Simulation summary

When Ca2Pt3AgGe4 (P-4m2) is calculated with r2SCAN+SOC, the D(E) averaged from about 0.4 eV below to about 0.4 eV above EF is 0.410 states/eV per atom.

We ran DFT (LDA) on the point defect C_N (site 1 of 4) in InAl₃N₄ (P2₁) (1 out of 16) (remark: doubtful: it includes the strain energy of another functional's geometry) and found that its substitution energy E_sub is 5.78 eV.

When the point defect Fᵢ⁰ in Hg₂Zn₂Se₃Te (P-4m2) (supercell size: 32 atoms) is calculated with r2SCAN+D3(BJ)-ATM (remark: doubtful), the cell spin magnetic moment is 0.179 Bohr magnetons and the maximum site-projected spin moment is 0.107 Bohr magnetons.

We ran MACE-MPA-0 (machine-learned potential) on Sr₂FeAuO₆ (R-3) (remark: not the ground state) and found that its wavenumber of the lowest-lying optical phonon at the Brillouin zone centre (negative if imaginary) is 36.25 cm-1.

When the (010) Ti₂V₂C₃ surface (C2/m) (film 4.5 angstroms in thickness) is calculated with DFT (r2SCAN) (remark: doubtful: it includes the strain energy of another functional's geometry), the surface energy per unit area is 3.48 J/m^2.

We ran DFT (r2SCAN) on the point defect Ti_Fe in awaruite (Ni₃Fe) (Ti doping level: 25%) and found that its D(E) averaged from about 0.4 eV below to about 0.4 eV above EF is 0.580 states/eV per atom, its degree of spin polarisation around EF is -53.72 %, its cell spin magnetic moment is 15.71 Bohr magnetons and its maximum site-projected spin moment is 3.212 Bohr magnetons.

When the point defect Vac_Ir⁰ in HfIrCoAl (F-43m) (supercell size: 32 atoms) is calculated with DFT (PBEsol), the D(E) averaged from about 0.4 eV below to about 0.4 eV above EF is 0.429 states/eV per atom, the degree of spin polarisation around EF is 28.22 %, the cell spin magnetic moment is 4.919 Bohr magnetons and the maximum site-projected spin moment is 0.883 Bohr magnetons.

When the (11-20) Sr₂ScBiO₆ surface (R-3) (film 5.8 angstroms in thickness) is calculated with hybrid DFT (HSE06), the E_vac − E_CBM is 3.32 eV.